Computed values

| Crystal | Space group | Method | net spin moment [μB/atom] |
|---|---|---|---|
| cesium hydride | #141 | DFT-r2SCAN | 0.00 |
| sodium copper telluride (NaCuTe) | #215 | DFT-r2SCAN | 0.00 |
| V2SiC | P63/mmc | DFT-r2SCAN | 0.00 |
| NaB₂CN | #51 | DFT-r2SCAN | 0.00 |
| barium iron oxide (BaFe₄O₇) | #149 | DFT-r2SCAN | 0.00 |
| LiCaVO4 | Cmcm | r²SCAN+U | 0.00 |
| sodium cuprate(III) | #12 | DFT-HSE06 | 0.00 |
| thorium platinum silicide (ThPtSi) | #194 | DFT-r2SCAN | 0.00 |
| zirconium beryllium carbide (ZrBeC) | #187 | DFT-r2SCAN | 0.00 |
| ZrTiO4 | Pnc2 | DFT-r2SCAN | 0.00 |
| GeNBr | #29 | r²SCAN+rVV10 | 0.00 |
| cesium calcium scandium iodide (Cs₂CaScI₆) | #194 | r²SCAN+rVV10 | 0.00 |